DFT results

Crystal & Case & Functional & d(H–I) at the TS (bond formed) [Å] & R(O-H) in the transition-state geometry, bond broken [Å] & R(Ti-I) in the transition-state geometry, bond broken [Å] & Lower bound on the magnitude of the imaginary frequency at the transition state [cm-1] \\
\hline
OH-terminated anatase TiO2(001) with 4.7 terminal OH groups per nm² & reaction O-H* + O-TiI3* → (O)2TiI2* + HI (later ligand exchange; following O-H* + TiI4 → O-TiI3* + HI; the grafted Ti is bonded to one O and one OH of the surface), cell cross-section 1.28 nm² parallel to the surface & r2SCAN+rVV10 & 2.05 & 1.09 & 3.85 & 20 \\